Calculated properties

Compound & Symmetry & Case & Method & Remark & Result \\
\hline
reaction Ru(acac)2(CO)2* → Ru(acac)(CO)2* + acac* on Al-terminated RuAl(100) precovered with 2.5 CH3 per nm² & - & 1.61 nm² cell, acac: acetylacetonate & optB88-vdW//rev-vdW-DF2 & the same calculation in rev-vdW-DF2 missed its lab check on clean surfaces' barriers & intrinsic activation energy of the surface step, from the adsorbed reactant 0.97 eV \\
bare (0001)-oriented titanium surface & - & ordered monolayer of the phosphonic acid C8H19O3P (R-PO(OH)2 → RPO3H* + ½ H2, R = octyl), 3.85 molecules/nm², 2 per cell & rev-vdW-DF2 & not checked against measurements; r2SCAN+rVV10's magnetism here may be an artefact & work function of the bare surface 4.59 eV \\
Ta & Im-3m & Re on Ta's site at the 1/2⟨111⟩ edge dislocation, Burgers vector 1/2⟨111⟩, line along ⟨112⟩, glide plane (110), one defect per 8.0 Å of line & r2SCAN on PBEsol geometries & this method missed its lab check & defect–dislocation binding energy, positive for attraction 0.09 eV \\
ZrO2 (polar orthorhombic Pca2₁) doped with Ba on 6.25% of the cation sublattice and charge-balanced by vacancies on 3.12% of O sites & - & (111) epitaxial film, biaxial strain of +2%, alloy modelled by one Zr30Ba2O62 SQS, spatially uniform switching by oxygen transit through the metal planes, via Pbcm & GGA-PBEsol & the same calculation in r2SCAN+rVV10 missed its lab check; the polar phase is strongly distorted; real films switch at far lower fields & intrinsic E_c from the steepest slope of the path (forward) 14.4 MV/cm; intrinsic E_c from the steepest slope of the path (backward) 13.7 MV/cm \\
gadolinium- and fluorine-doped tetragonal Hf0.5Zr0.5O2 (space group P42/nmc) with Gd on 12.5% of the cation sites and F on 6.25% of the anion sites & - & cell and ions relaxed to zero stress, single Hf14Zr14Gd4O60F4 SQS cell & r2SCAN+rVV10 & - & volume per cation site 34.20 Å³ \\
bare hexagonal La2O3(0001) surface & - & C atom (bonded to H, N and C; one of 2 alike) of intact adsorbed pyridine, surface coverage 0.83 nm⁻² & r2SCAN ΔSCF on r2SCAN+rVV10 geometries & not checked against measurements; a little less sure, as it converged slowly & shift in C 1s binding energy from C bonded to H, N and C in gaseous pyridine -0.32 eV; final-state (screening) part of the C 1s shift (relative to C bonded to H, N and C in gaseous pyridine) -1.33 eV \\
β-Si3N4(0001) with 6.0 NH2 and 6.0 NH per nm² & - & C atom (in a molecule with no bond to the surface; bonded to 3 H and C; one of 12 alike) of intact adsorbed Hf(OtBu)4, coverage 0.67 per nm² & r2SCAN ΔSCF on r2SCAN+rVV10 geometries & not checked against measurements & core-level C 1s binding-energy shift (relative to C bonded to 3 H and C in gaseous Hf(OtBu)4) -0.70 eV; initial-state part of the C 1s shift (relative to C bonded to 3 H and C in gaseous Hf(OtBu)4) 0.15 eV; final-state (screening) part of the C 1s shift (relative to C bonded to 3 H and C in gaseous Hf(OtBu)4) -0.85 eV \\
wurtzite gallium nitride & - & Pt dopant on a Ga site, charge +1, spin 1, about Cs symmetry, nucleus: Ga with 4 N at 1.93 to 1.99 Å, 3.24 Å from the atom with the most spin, mean of 2 alike & PBEsol on HSE06 geometries & the ground state is unsure; the isotropic part lacks core polarization & isotropic hyperfine parameter a(⁶⁹Ga) 16.7 MHz; b(⁶⁹Ga) (axial hf term, A∥ = a + 2b) 2.43 MHz \\
m-zirconia & - & Mg dopant on a Zr site paired with a Cl dopant on an O site, charge -2, spin 1/2, on the O site with 3 Zr at a mean 2.09 Å, about C1 symmetry, nucleus: Mg with 5 O at 1.97 to 2.25 Å and 1 Cl at 2.35 Å, part of the defect, 4.63 Å from the atom with the most spin & DD-PBE0 on HSE06 geometries & - & ²⁵Mg quadrupolar coupling constant C_Q -5.44 MHz; integrated spin magnetization in the atom's Voronoi volume 0.000 electrons \\
zero-bias MIM junction of FE ZrO2(001) (Pca2_1) with Hf(0001) on both sides & - & 8 cation planes thick, hcp Hf strained to fit the film, abrupt single-domain model, polarization counted from cubic fluorite, planes counted from the interface that the polarization points away from & r2SCAN+rVV10 & not checked against measurements & cation ⟨q_Bader⟩ in cation layer 1 2.28 e; cation ⟨q_Bader⟩ in cation layer 2 2.67 e; cation ⟨q_Bader⟩ in cation layer 3 2.68 e; cation ⟨q_Bader⟩ in cation layer 4 2.68 e; cation ⟨q_Bader⟩ in cation layer 5 2.68 e; cation ⟨q_Bader⟩ in cation layer 6 2.64 e \\
amorphous In-Zn-O with In:Zn = 2:1 & - & O atom (bonded to 4 In at 2.20 to 2.33 Å), pristine structure from quench run 6 & LAK on r2SCAN geometries & such values missed their lab check; a learned potential made the glass & ¹⁷O quadrupole coupling constant (C_Q) 1.68 MHz \\
boron phosphide & F-43m & under [110] uniaxial tensile stress & r2SCAN meta-GGA & not checked against measurements; in r2SCAN an instability sets in before the peak & critical engineering strain ε_c at peak tensile stress 27.5 % \\
the reaction CH3CH2I* → CH2CH2I* + H* on Rh(111) precovered with 3.0 CH2CHCH2 per nm² & - & 1.01 nm² cell & rev-vdW-DF2 & this method missed its lab check on clean surfaces' barriers; any barrier to entering the layer is left out & E_TS relative to the gas-phase reactant 0.04 eV \\
reaction Cu(Me-amd)* → Cu(CH3NC(CH3)NCH2)* + H* on Al/Cu-terminated η2-CuAl(001) (axes b < c < a) & - & Me-amd: N,N'-dimethylacetamidinate & harmonic transition-state theory on optB88-vdW//rev-vdW-DF2 & the same calculation in rev-vdW-DF2 missed its lab check on barriers; the barrier may be too low, as DFT didn't follow the whole path & 200 °C forward rate constant, log10(k/s⁻¹) -1.2; 300 °C forward rate constant, log10(k/s⁻¹) 1.3; 400 °C forward rate constant, log10(k/s⁻¹) 3.0; log10 of the reverse rate coefficient in s⁻¹ per surface site at 300 °C, for unit coverages of the reacting species 0.1; log10 of the reaction probability per gas-surface collision at 300 °C 0.0 \\
tantalum nitride & P-6m2 & Cu hopping between interstitial positions & r2SCAN meta-GGA & not checked against measurements; a lower path may be missing & in-plane migration barrier, (001) plane 4.01 eV; upper limit on the migration energy for diffusion in all three dimensions 5.02 eV \\
CdMg3Te4 & P-43m & Pb dopant on a Mg site, atomically ordered alloy & r2SCAN+rVV10 & - & net atomic charge of Pb from Bader analysis, defect charge state +2 0.69 e; net atomic charge of Pb from Bader analysis, defect charge state +1 0.71 e; net atomic charge of Pb from Bader analysis, defect charge state 0 0.73 e \\
the product complex of the gas-phase ligand exchange Ta((CH3)3CN)(N(CH3)2)3 + BCl3 → Ta((CH3)3CN)(N(CH3)2)2Cl + BCl2N(CH3)2 & - & singlet & ωB97X-D3(BJ) & - & length of the Ta–N bond that is cleaved in the reaction 2.28 Å; Mayer bond order (MBO) of the Ta–N bond cleaved during the reaction 0.44; length of the B–Cl bond that is cleaved in the reaction 4.51 Å; Mayer bond order (MBO) of the B–Cl bond cleaved during the reaction 0.00; separation of the tantalum and chlorine atoms between which the reaction forms a bond 2.38 Å; Mayer bond order for the tantalum–chlorine bond established in the course of the reaction 1.00 \\
alpha-quartz silica & P3_221 & vacant Si site paired with a Zr dopant on a Si site, total spin moment of 0 μB in the -2 charge state and 1 μB in the -3 charge state, with a metastable structure in the -2 charge state & HISS & it has rearranged away from the named sites; the same atoms are lower as another defect; a lower electronic state was found; one charge is never the lowest (negative U); an unsure charge correction; one vibration describes it poorly; such barriers missed their lab check, and real ones can be far lower & classical electron-capture energy barrier from the crossing of the configuration-coordinate curves, initial charge -2 0.13 eV; nonradiative electron capture barrier in the Marcus approximation, charge state -2 before capture 0.04 eV \\
fluorine substituting for oxygen in amorphous indium gallium zinc oxide (In:Ga:Zn = 2:1:3) & - & - & HISS & a learned potential made the glass; not checked against measurements; a lower hop is often missed; one hop doesn't show how mobile it is & site-to-site σ of the lowest single-hop barrier, F moving in charge state +1 0.82 eV \\
In-site-doped InAs (F-43m) with 2.8×10²⁰ B atoms per cm³ (1.56% of that sublattice) & - & periodically repeated neutral impurity, at the pure host's r2SCAN+rVV10 lattice constants, SOC not included & TASK on r2SCAN geometries & not checked against measurements & doping-induced valence band edge shift (aligned at the host cores) 0.000 eV; retained spectral weight at the valence band maximum (VBM) 98 %; B contribution to the valence band maximum 0.1 %; dopant-induced CB edge shift (host-core reference) -0.084 eV; spectral weight retained by the conduction band edge 96 %; B contribution to the conduction band minimum 1.7 % \\
saturated GaAs(110) with one Ga–OH bond per topmost Ga and one As–H bond per topmost As & - & band of the Ga-O stretch of O bonded to Ga and Mo (mixed with the skeletal bend at Mo bonded to Cl and three O; one mode per cell) at the reacting site after the step O-H* + MoO2Cl2 → O-MoO2Cl* + HCl, slab model with a cell area of 1.4 nm² & r2SCAN+rVV10 & the product may have lower forms & average bond length for the stretching mode 1.889 Å; Cartesian interatomic force constant along the bond 8.4 eV/Å²; contribution of the assigned motion to the band 41 % \\
BP (F-43m) with Ge on 3.12% of the B sites (1.3×10²¹ cm⁻³) & - & periodic array of neutral dopants, at the undoped r2SCAN lattice, no spin-orbit coupling & LAK on r2SCAN geometries & the same calculation in HSE06 missed its lab check & calculated band gap change of the undoped host at the same electron concentration in a jellium background -0.011 eV; optical mass of the pristine host at the same free-electron density with compensating jellium 0.416 m₀; bare free-carrier plasmon energy of the impurity-free host with the same number of added electrons in jellium 2.11 eV \\
(Sr, Ta) co-doped rutile TiO2 with 1 Sr and 2 Ta on Ti sites in 16 formula units & - & lowest-energy configuration found, relaxed to zero stress, space group P1, parent rutile axes with a ≤ b & r2SCAN+rVV10 & not checked against measurements; the rutile cell can't hold a distortion that may lower it; the cell is polar, so this may be a frozen ferroelectric's response; undoped rutile TiO2 comes out much too soft; includes local shifts around the defects & P_ionic from formal oxidation states 12.0 μC cm⁻² \\
•Si≡O_3 centre near the polar-face 4H-SiC/SiO2 interface & - & 4.6 Å into the amorphous SiO2 from interface 1, the Si face, (0001), of 4H-SiC against SiO2, total charge +1, reaction: Si-H → bare Si + H on a nearby anion & HSE06 + transition-state theory with a kT/h prefactor & one path at one site in one model; the products have a lower arrangement; this method missed its lab check & log10 k_r (s⁻¹, ZPE-corrected, T = 125 °C) 6.7; log10 k_r (s⁻¹, ZPE-corrected, T = 400 °C) 9.5 \\